DFT results

Q: What does r2SCAN give for bcc W(110) surface with one Ti adatom per surface cell (surface cell area 114 Å²)?
A: The mean W-Ti bond length between added atoms and substrate is 2.71 angstrom.